{"formula": "Al2Ge4O11", "sg": "P-1", "xc": "r2SCAN+rVV10", "lattice contribution to the thermal conductivity at 300 K, maximized over direction (Boltzmann equation, r2SCAN functional) [W/(m K)]": 6.66}
{"formula": "La3CuGeSe7", "sg": "P63", "xc": "r2SCAN+rVV10", "lattice contribution to the thermal conductivity at 300 K, maximized over direction (Boltzmann equation, r2SCAN functional) [W/(m K)]": 2.03}
{"formula": "Si2BP", "sg": "I-42d, tetragonal", "xc": "DFT-r2SCAN", "lattice contribution to the thermal conductivity at 300 K, maximized over direction (Boltzmann equation, r2SCAN functional) [W/(m K)]": 164.96}
{"formula": "BeSnSb2", "sg": "I-42d", "xc": "r2SCAN+rVV10", "lattice contribution to the thermal conductivity at 300 K, maximized over direction (Boltzmann equation, r2SCAN functional) [W/(m K)]": 21.05, "gain in phonon thermal conductivity at 300 K on removing isotope scattering (r2SCAN with a dispersion correction) [%]": 2.77}
{"formula": "Zn5In2Te8", "sg": "I-4m2, tetragonal", "xc": "DFT-r2SCAN", "lattice contribution to the thermal conductivity at 300 K, maximized over direction (Boltzmann equation, r2SCAN functional) [W/(m K)]": 4.23}
{"formula": "spinel CdAl2S4", "sg": "Fd-3m, cubic", "xc": "DFT-r2SCAN", "lattice contribution to the thermal conductivity at 300 K, maximized over direction (Boltzmann equation, r2SCAN functional) [W/(m K)]": 7.33}
{"formula": "BaCaMgAs2", "sg": "Cmc21, orthorhombic", "xc": "r2SCAN+rVV10", "lattice contribution to the thermal conductivity at 300 K, maximized over direction (Boltzmann equation, r2SCAN functional) [W/(m K)]": 2.92}
{"formula": "CaSmMgNbO6", "sg": "Pc", "xc": "DFT-r2SCAN", "lattice contribution to the thermal conductivity at 300 K, maximized over direction (Boltzmann equation, r2SCAN functional) [W/(m K)]": 3.65, "r2SCAN gain in phonon thermal conductivity at 300 K with all elements monoisotopic [%]": 0.87}
{"formula": "MgHgCd2S4", "sg": "I-42m, tetragonal", "xc": "r2SCAN+rVV10", "lattice contribution to the thermal conductivity at 300 K, maximized over direction (Boltzmann equation, r2SCAN functional) [W/(m K)]": 2.25}
{"formula": "ilmenite-type ZnTiO3", "xc": "DFT-r2SCAN", "lattice contribution to the thermal conductivity at 300 K, maximized over direction (Boltzmann equation, r2SCAN functional) [W/(m K)]": 6.45, "proportion of κ_lat remaining with grain-boundary scattering in 50 nm grains at 300 K (r²SCAN meta-GGA) [%]": 59.7}
{"formula": "xenotime-type HoAsO4", "xc": "DFT-r2SCAN", "lattice contribution to the thermal conductivity at 300 K, maximized over direction (Boltzmann equation, r2SCAN functional) [W/(m K)]": 12.95, "r2SCAN gain in phonon thermal conductivity at 300 K with all elements monoisotopic [%]": 0.1}
{"formula": "TlLaSe2", "sg": "R-3m, rhombohedral", "xc": "r2SCAN+rVV10", "lattice contribution to the thermal conductivity at 300 K, maximized over direction (Boltzmann equation, r2SCAN functional) [W/(m K)]": 1.51}
{"formula": "Mg5ZnO6", "sg": "C2/m, monoclinic", "xc": "DFT-r2SCAN", "lattice contribution to the thermal conductivity at 300 K, maximized over direction (Boltzmann equation, r2SCAN functional) [W/(m K)]": 19.31}
{"formula": "Lu2Mo4O15", "sg": "P21/c, monoclinic", "xc": "DFT-r2SCAN", "lattice contribution to the thermal conductivity at 300 K, maximized over direction (Boltzmann equation, r2SCAN functional) [W/(m K)]": 1.37}
{"formula": "K3AlTe3", "sg": "P21/c, monoclinic", "xc": "DFT-r2SCAN", "lattice contribution to the thermal conductivity at 300 K, maximized over direction (Boltzmann equation, r2SCAN functional) [W/(m K)]": 0.44}
{"formula": "ordered CdSe0.5S0.5", "sg": "P3m1, trigonal", "xc": "DFT-r2SCAN", "lattice contribution to the thermal conductivity at 300 K, maximized over direction (Boltzmann equation, r2SCAN functional) [W/(m K)]": 8.22}
{"formula": "tetragonal LaOF", "sg": "P4/nmm", "xc": "DFT-r2SCAN", "lattice contribution to the thermal conductivity at 300 K, maximized over direction (Boltzmann equation, r2SCAN functional) [W/(m K)]": 8.40}
{"formula": "chalcopyrite AgInSe2", "sg": "I-42d, tetragonal", "xc": "DFT-r2SCAN", "lattice contribution to the thermal conductivity at 300 K, maximized over direction (Boltzmann equation, r2SCAN functional) [W/(m K)]": 0.84}
{"formula": "SrCaGe", "sg": "Pnma, orthorhombic", "xc": "DFT-r2SCAN", "lattice contribution to the thermal conductivity at 300 K, maximized over direction (Boltzmann equation, r2SCAN functional) [W/(m K)]": 1.89, "r2SCAN gain in phonon thermal conductivity at 300 K with all elements monoisotopic [%]": 1.7}
{"formula": "MgGa2PbAs4", "sg": "I-42m, tetragonal", "xc": "r2SCAN+rVV10", "lattice contribution to the thermal conductivity at 300 K, maximized over direction (Boltzmann equation, r2SCAN functional) [W/(m K)]": 10.67}
{"formula": "SrIn2O4", "sg": "Pnma", "xc": "DFT-r2SCAN", "lattice contribution to the thermal conductivity at 300 K, maximized over direction (Boltzmann equation, r2SCAN functional) [W/(m K)]": 10.55}
{"formula": "Na3BP2", "sg": "P21/c, monoclinic", "xc": "DFT-r2SCAN", "lattice contribution to the thermal conductivity at 300 K, maximized over direction (Boltzmann equation, r2SCAN functional) [W/(m K)]": 1.19}
{"formula": "MgGeAs2", "sg": "I-42d, tetragonal", "xc": "DFT-r2SCAN", "lattice contribution to the thermal conductivity at 300 K, maximized over direction (Boltzmann equation, r2SCAN functional) [W/(m K)]": 17.16, "r2SCAN gain in phonon thermal conductivity at 300 K with all elements monoisotopic [%]": 2.3}
{"formula": "CdHfO3", "sg": "R-3, rhombohedral", "case": "temperature: 300", "xc": "DFT-r2SCAN", "lattice contribution to the thermal conductivity at 300 K, maximized over direction (Boltzmann equation, r2SCAN functional) [W/(m K)]": 7.52, "directionally averaged lattice thermal conductivity κl at 300 K for a monoisotopic composition (Peierls–Boltzmann equation, r2SCAN) [W/(m K)]": 7.04, "four-phonon (4ph) share of scattering among the phonons responsible for heat transport at 300 K from the Peierls–Boltzmann equation in r2SCAN [%]": 7.4, "phonon mean-free-path at a normalised accumulated thermal conductivity of 0.5 at 300 K (Peierls–Boltzmann equation, r²SCAN) [nm]": 73.8, "κ_lat along the a axis at 300 K from the phonon Boltzmann equation in r2SCAN [W/(m K)]": 7.52, "b-axis lattice thermal conductivity at 300 K from the Boltzmann transport equation with r2SCAN [W/(m K)]": 7.52}
{"formula": "CuPt-ordered Ga0.5Al0.5As", "xc": "r2SCAN+rVV10", "lattice contribution to the thermal conductivity at 300 K, maximized over direction (Boltzmann equation, r2SCAN functional) [W/(m K)]": 46.19}
{"formula": "CuZn2GaTe4", "sg": "I-42m, tetragonal", "xc": "DFT-r2SCAN", "lattice contribution to the thermal conductivity at 300 K, maximized over direction (Boltzmann equation, r2SCAN functional) [W/(m K)]": 12.24, "r2SCAN gain in phonon thermal conductivity at 300 K with all elements monoisotopic [%]": 2.47}
{"formula": "AlSiO3", "sg": "P-31m, trigonal", "xc": "r2SCAN+rVV10", "lattice contribution to the thermal conductivity at 300 K, maximized over direction (Boltzmann equation, r2SCAN functional) [W/(m K)]": 72.38}
{"formula": "BiS2", "sg": "C2/m, monoclinic", "xc": "r2SCAN+rVV10", "lattice contribution to the thermal conductivity at 300 K, maximized over direction (Boltzmann equation, r2SCAN functional) [W/(m K)]": 2.47}
{"formula": "melilite-type Y2Be2SiO7", "xc": "DFT-r2SCAN", "lattice contribution to the thermal conductivity at 300 K, maximized over direction (Boltzmann equation, r2SCAN functional) [W/(m K)]": 8.24}
{"formula": "Dy2ZrS5", "sg": "Pnma, orthorhombic", "xc": "DFT-r2SCAN", "lattice contribution to the thermal conductivity at 300 K, maximized over direction (Boltzmann equation, r2SCAN functional) [W/(m K)]": 3.21}
{"formula": "Y3InO6", "sg": "R-3, rhombohedral", "xc": "DFT-r2SCAN", "lattice contribution to the thermal conductivity at 300 K, maximized over direction (Boltzmann equation, r2SCAN functional) [W/(m K)]": 12.54, "r2SCAN gain in phonon thermal conductivity at 300 K with all elements monoisotopic [%]": 0.03}
{"formula": "Cd4Te2SeS", "sg": "I-42m, tetragonal", "xc": "r2SCAN+rVV10", "lattice contribution to the thermal conductivity at 300 K, maximized over direction (Boltzmann equation, r2SCAN functional) [W/(m K)]": 3.49}